Simulation summary

We ran r2SCAN-L on a gold atom occupying a tungsten lattice site in Al1 O4 W1 (Cmmm) (1 out of 4) and found that its near-Fermi-level density of states (DOS, window half-width ≈ 0.4 eV) is 0.197 states/eV per atom. When a sheet of beta-As2Te3 (R-3m) (3 layers) is calculated with MVS, the ionization potential is 4.8 eV. When an aluminum atom occupying a boron lattice site in B27-TiB (1 out of 16) is calculated with N12 (remark: doubtful: it includes the strain energy of another functional's geometry), the substitutional energy is 3.2 eV. We ran BEEF-vdW on La2AgSi2 (P4/mbm) and found that its near-Fermi-level density of states (DOS, window half-width ≈ 0.4 eV) is 0.605 states/eV per atom.